- scheelite-type WBaO<sub>4</sub> (I4<sub>1</sub>/a), W vacancy defect (Vac<sub>W</sub>): r2SCAN with HSE06 band edges number of unpaired spins in charge state +2 2, number of unpaired spins in charge state +1 1, number of unpaired spins in charge state 0 0.00, number of unpaired spins in charge state -1 1, number of unpaired spins in charge state -3 1, number of unpaired spins in charge state -4 0.00
- ZnSeO4·H2O (C2/c), (011) surface, ending in O (out of 3 O) over 2 O (out of 3 O) and SeH, from the bulk band edges: HSE06 ionization energy 9.36 eV
- hexagonal Cr<sub>2</sub>Cs<sub>3</sub>Br<sub>9</sub> (10-11) surface (P6<sub>3</sub>/mmc), outermost layer Br, subsurface Cs, from the bulk band edges: r2SCAN+U+rVV10 electron affinity χ 4.08 eV
- rhombohedral Ga<sub>4</sub>CdP<sub>4</sub>S (R3m), Cd vacancy defect (Vac<sub>Cd</sub>), in the growth that favours it most: r2SCAN with HSE06 band edges (remark: further charges may be stable) defect formation energy with E<sub>F</sub> halfway between the VBM and CBM 0.69 eV
- monoclinic La<sub>2</sub>SiO<sub>5</sub>, O vacancy defect (Vac<sub>O</sub>), site 4e at 0.11 0.13 0.95: r2SCAN with HSE06 band edges (remark: further charges may be stable) FWHM at 300 K of the luminescence from hole capture by a centre of charge +1 0.59 eV
- La2GaN3 (C2/c), (010) surface, ending in half a plane of Ga4N2 over La2N3, from the bulk band edges: HSE06 electron affinity χ 1.63 eV
- orthorhombic BiPd<sub>3</sub> (001) surface (Pmma), outermost layer 2 Pd, subsurface Pd<sub>2</sub>Bi<sub>2</sub>: r2SCAN workfunction 4.62 eV
- orthorhombic GaPd<sub>2</sub>Y (Pnma), neutral Pd vacancy defect (Vac<sub>Pd</sub>), Pd-rich: r2SCAN formation energy of the unrelaxed defect 2.06 eV, change in net magnetisation 0.0 μ_B
- PtS2Cl2 (C2/m): HSE06 calculated E<sub>g</sub> (1L) 1.42 eV
- zircon-type ZrSiO<sub>4</sub> (I4<sub>1</sub>/amd), Sb<sub>i</sub> migration, q = +3: HSE06 migration energy along [0 0 1] 1.90 eV
- orthorhombic Mo<sub>2</sub>O<sub>11</sub>P<sub>2</sub> (Pnma), substitutional Sb impurity at the Mo site (Sb<sub>Mo</sub>), site 4c at -0.0 0.25 0.22, in the growth that favours it most: r2SCAN with HSE06 band edges defect formation energy with E<sub>F</sub> halfway between the VBM and CBM 3.17 eV
- tetragonal Bi<sub>2</sub>ZnSr (101) surface (I4/mmm), outermost layer half a plane of Bi, subsurface Bi and Zn: r2SCAN+rVV10 workfunction 3.81 eV